First-principles data

When magnesium aluminate (MgAl<sub>2</sub>O<sub>4</sub>) in Imma, #74 (ε<sub>biax</sub> = +2.4% in the (010) plane) is calculated with DFT-PBE, the calculated band gap E<sub>g</sub> is 4.25 eV.

We ran PET-MAD-S 1.6 (machine-learned potential) on Ag<sub>2</sub>PbSnS<sub>4</sub> in C2/m, #12 (uniaxial strain ε = +1.6% along [100]) and found that its V/N is 21.4 Å³ per atom.

We ran DFT-PBEsol on Si<sub>4</sub>GeC<sub>2</sub>Sn in Pm, #6 (ε<sub>biax</sub> = +1.5% in the (100) plane) and found that its lattice parameter a is 5.973 Å, its length of lattice vector b is 3.365 Å, its lattice parameter c is 6.508 Å, its crystal density is 4.160 g/cc, its mean nearest-neighbour distance is 1.975 Å and its shortest bond length from Sn to its first coordination sphere is 2.226 Å.

We ran PBE+D3(BJ) on Si<sub>3</sub>Ge<sub>3</sub>N<sub>8</sub> in R3, #146 (uniaxial strain ε = +1.5% along [0001]) and found that its calculated direct gap E<sub>g</sub>,dir is 2.910 eV.

When Pb<sub>3</sub>SnTi<sub>2</sub>O<sub>9</sub> in P4mm, #99 is calculated with HSE03, the calculated band gap E<sub>g</sub> is 2.65 eV.

When PtNi<sub>3</sub>Ge<sub>4</sub> in Pm, #6 is calculated with r2SCAN+rVV10 (remark: doubtful: it includes the strain energy of another functional's geometry), the formation energy is -0.33 eV atom⁻¹.

When VReSTe<sub>3</sub> in P3m1, #156 is calculated with r2SCAN+D3(BJ), the density of electronic states g(E) within roughly 0.2 eV on either side of the Fermi level is 0.986 states/eV per atom.

When Ba<sub>3</sub>GaPO<sub>7</sub> in P6<sub>3</sub>mc, #186 is calculated with DFT-PBEsol (remark: doubtful: it includes the strain energy of another functional's geometry), the formation energy is -2.67 eV atom⁻¹.

When lanthanum oxide (La<sub>2</sub>O<sub>3</sub>) in P6/mmm, #191 (ε<sub>biax</sub> = -1% in the (0001) plane) is calculated with DFT-PBEsol, the perpendicular strain ε<sub>⊥</sub> along the (0001) normal is 0.413 %.

When K<sub>2</sub>NaCl<sub>3</sub> in I4/mmm, #139 (ε<sub>biax</sub> = -1% in the (001) plane) is calculated with vdW-DF-cx, the V/N is 28.3 Å³ per atom.

We ran DFT-HSE06 on AuInCl<sub>4</sub> in C2/m, #12 (at a pressure of 2 GPa) and found that its calculated band gap E<sub>g</sub> is 2.27 eV.

We ran SevenNet-l3i5 (machine-learned potential) on vacancy-ordered double perovskite cesium hexachlorotungstate(IV) and found that its G<sub>VRH</sub> is 3.34 GPa, its VRH Young's modulus is 8.99 GPa, its c<sub>11</sub> is 12.55 GPa, its c<sub>12</sub> is 8.22 GPa, its c<sub>44</sub> is 4.48 GPa and its polycrystalline Poisson's ratio ν (Hill average) is 0.345.